First-principles data

According to r2SCAN, B6CoY2 [No. 55] has a volume of 10.5 Å³/atom.